Compound & Symmetry & System & Functional & Phonon frequency below which 50% of the heat is carried [cm-1] & Phonon frequency below which 90% of the heat is carried [cm-1] \\
\hline
Ba$_3$Mn$_2$ScO$_9$ & P6$_3$/mmc, no. 194 & absolute temperature 300 K & r2SCAN+U & 55 & 184 \\
potassium tetrafluoronickelate(II) (K$_2$NiF$_4$) & I4/mmm, no. 139 & absolute temperature 300 K & r2SCAN+U & 63 & 247 \\
NaHoSe$_2$ & R-3m, no. 166 & absolute temperature 600 K & r2SCAN+rVV10 & 64 & 136 \\
D022 TaNi$_3$ & I4/mmm, no. 139 & absolute temperature 600 K & r2SCAN & 102 & 196 \\